First-principles data

Within SevenNet-0 (machine-learned potential), HfZrGeO<sub>6</sub> (space group P3m1, No. 156) is found to have a V/N of 10.6 Å3/atom.